DFT results

- BaAu2Zn2 (I4/mmm): HSE06 ΔEf -0.49 eV/atom
- Ti3Pt4 (I4/mmm), uniaxial strain ∥ [100]: +0.8%: HSE06 DOS within ~0.2 eV of EF 0.491 states/eV per atom, E(ε) − E(0) 0.369 meV/atom, axial stress under uniaxial loading (tensile positive) 0.938 GPa
- Co2PdNi3As3 (Amm2): HSE06 V/N 12.2 Å3/atom
- ScTa2Zn6 (P6/mmm): PBEsol (remark: without LO-TO splitting) top zone-centre optical mode 266 cm-1
- PbZn2HgSe2Te2 (Cm): HSE06 calculated Eg (direct) 1.879 eV, harmonic mean of the directional hole effective masses 0.686 m0
- SnPbGe4 (Imm2): PBEsol Debye characteristic temperature from elastic data 221.6 K
- Cs2Ga2Bi2O (C2/m): HSE06 calculated bandgap energy 0.61 eV
- AgCuZnAl (F-43m): mBEEF V/N 14.2 Å3/atom